Within DD-r2SCANH with spin-orbit coupling, B2CaO6Zr (R-3) is found to have a computed band gap of 8.02 eV.